First-principles data

PBE0-D3(BJ)//ωB97X-D3(BJ) run on gas-phase dissociative ionization e⁻ + NiCl2(NMe3) → NiCl(NMe3) + Cl⁺ + 2 e⁻ (remark: not checked against measurements) finished: 0 K thermochemical limit for the reaction = 16.46 eV